{"compound": "SrCaO4", "space_group": "C2/m", "system": "(010) surface, 7.1 Å film", "method": "HISS", "ionization potential [eV]": 5.07}
{"compound": "Cu₂GeSe₂Te (1 0 0) surface", "space_group": "Imm2", "system": "8.1 Å thick layer", "method": "PBEsol", "surface energy [J/m²]": 0.36}
{"compound": "ZnSr₄Ba (1 1 0) surface", "space_group": "P4/mmm", "system": "8.5 Å thick layer", "method": "HISS", "calculated band gap [eV]": 0.00}
{"compound": "ordered In₀.₅Al₀.₅P₀.₂₅Sb₀.₇₅", "space_group": "Pm", "system": "antimony-site tin (SnSb) (site 1 of 3), 1 out of 12", "method": "mBEEF", "remark": "doubtful: it includes the strain energy of another functional's geometry", "substitution energy [eV]": 0.76}
{"compound": "TaHfS₂Se₂", "space_group": "Cm", "system": "atomically thin sheet, 1 monolayer", "method": "HISS", "calculated band gap [eV]": 0.00}
{"compound": "TiNi4Cu3", "space_group": "Fmmm", "method": "BEEF-vdW", "density of states within about 0.4 eV of the Fermi level [states/eV per atom]": 0.627}
{"compound": "layered NbLiO₂", "system": "niobium-site sodium (NaNb), 1 out of 8", "method": "SCAN+rVV10", "remark": "doubtful: it includes the strain energy of another functional's geometry", "substitution energy [eV]": 3.13}
{"compound": "Pb3Sn2Se2Te3", "space_group": "C2/m", "system": "(100) surface, 19.1 Å film", "method": "SCAN", "ionization potential [eV]": 4.37}
{"compound": "ScTaO4", "space_group": "P2/m", "system": "sheet, 1 layer", "method": "r2SCAN", "electron affinity [eV]": 4.26}
{"compound": "RuFeSr₂O₆", "space_group": "Fm3̄m", "method": "LDA+SOC", "remark": "doubtful: it includes the strain energy of another functional's geometry", "energy of mixing from SrFeO3 and SrRuO3 in the Pm-3m structure [meV/atom]": 28.58}
{"compound": "Pt₂W₂NbSi₆", "space_group": "Cm", "method": "r2SCAN", "mean distance from W to its 10 nearest neighbours [Å]": 2.692}
{"compound": "MoN", "space_group": "P3m1", "system": "molybdenum-site cadmium (CdMo), 1 out of 18", "method": "HSE06", "substitution energy [eV]": 1.92}
{"compound": "AgCN4H4", "space_group": "P-1", "system": "Hg substituting for Ag, 1 in 4", "method": "rVV10", "substitution energy [eV]": 0.78}
{"compound": "FeSi2", "space_group": "P4/mmm", "method": "HSE06", "remark": "doubtful: it includes the strain energy of another functional's geometry", "energy of formation [eV per atom]": -0.03, "measured": "formation enthalpy = -77.8 kJ/mol, or -0.269 eV/atom (tetragonal)"}
{"compound": "Ni3Al", "space_group": "Pmmn", "system": "(100) surface, 4.0 Å film", "method": "HSE06", "density of states within about 0.2 eV of the Fermi level [states/eV per atom]": 0.543}
{"compound": "SnPdSe₂", "space_group": "R3̄m", "method": "SCAN+rVV10", "remark": "doubtful: it includes the strain energy of another functional's geometry", "energy of formation [eV per atom]": -0.28}